Mn5RhIr4Pd (P4/mmm)
functional: DFT (r2SCAN)
remark: the magnetic order is undecided
maximum on-site magnetic moment: 4.07 Bohr magnetons
μ_0M_s: 0.00 T
Fermi-level spin polarization magnitude: 0.00 %
ferromagnetic stabilization energy relative to the lowest competing magnetic order: -186 meV per magnetic atom

La7Ni8InO16(O2)8 (P1)
functional: r2SCAN+U
maximum on-site magnetic moment: 1.03 Bohr magnetons
ferromagnetic stabilization energy relative to the lowest competing magnetic order: -3 meV per magnetic atom

Fe2RhBO6 (P21/c)
functional: r2SCAN+U
maximum on-site magnetic moment: 3.88 Bohr magnetons
μ_0M_s: 0.00 T
ferromagnetic stabilization energy relative to the lowest competing magnetic order: -135 meV per magnetic atom

NiHf(BO3)2 (Pnn2)
functional: r2SCAN+U
maximum on-site magnetic moment: 1.74 Bohr magnetons
μ_0M_s: 0.00 T
ferromagnetic stabilization energy relative to the lowest competing magnetic order: -1 meV per magnetic atom

NaFe7Co16Sn7P (F-43m)
functional: DFT (r2SCAN)
maximum on-site magnetic moment: 3.16 Bohr magnetons
μ_0M_s: 1.17 T
Fermi-level spin polarization magnitude: 100 %
ferromagnetic stabilization energy relative to the lowest competing magnetic order: 124 meV per magnetic atom

Zn11Fe6Ti6O32 (R3)
functional: r2SCAN+U
maximum on-site magnetic moment: 3.92 Bohr magnetons
μ_0M_s: 0.00 T
ferromagnetic stabilization energy relative to the lowest competing magnetic order: -48 meV per magnetic atom

Co6Ir4Zn2Ga7Al (C2/m)
functional: DFT-PBEsol
maximum on-site magnetic moment: 0.24 Bohr magnetons
μ_0M_s: 0.00 T
Fermi-level spin polarization magnitude: 7 %

Cu2FeInSe4 (I-42m)
functional: r2SCAN+rVV10
maximum on-site magnetic moment: 3.51 Bohr magnetons
μ_0M_s: 0.00 T
ferromagnetic stabilization energy relative to the lowest competing magnetic order: -66 meV per magnetic atom

Tb2MnSe4 (Pnma)
functional: DFT (r2SCAN)
remark: 4f moments left out
maximum on-site magnetic moment: 4.24 Bohr magnetons
μ_0M_s: 0.00 T
ferromagnetic stabilization energy relative to the lowest competing magnetic order: -8 meV per magnetic atom

MoO(AsO4) (Pnma)
functional: r2SCAN+U
maximum on-site magnetic moment: 0.43 Bohr magnetons
μ_0M_s: 0.00 T
ferromagnetic stabilization energy relative to the lowest competing magnetic order: -6 meV per magnetic atom

GdHf3Ti7PO24 (P1)
functional: DFT (r2SCAN)
remark: the magnetic order is undecided
maximum on-site magnetic moment: 6.84 Bohr magnetons
μ_0M_s: 0.20 T

ScZrNbAl3 (R3m)
functional: DFT (r2SCAN)
maximum on-site magnetic moment: 0.29 Bohr magnetons
μ_0M_s: 0.00 T
Fermi-level spin polarization magnitude: 0.00 %
ferromagnetic stabilization energy relative to the lowest competing magnetic order: -5 meV per magnetic atom